Computed values

Task: estimate the HSE06 result for Fe$_{\mathrm{i}}$-H$_{\mathrm{i}}$ in diamond cubic elemental silicon (charge +1, spin 1, about Cs symmetry, nucleus: Si with 1 H at 1.72 Å, 1 Fe at 2.30 Å and 4 Si at 2.35 to 2.55 Å, 2.3 Å from the atom with the most spin).
Answer: N↑ − N↓ in the atom's Voronoi cell -0.040 electrons, N$_s$↑ − N$_s$↓ in the atom's PAW sphere -0.006 electrons, p-orbital spin population in the atom's PAW sphere 0.005 electrons and d-projected spin magnetization within the atom's PAW sphere -0.015 electrons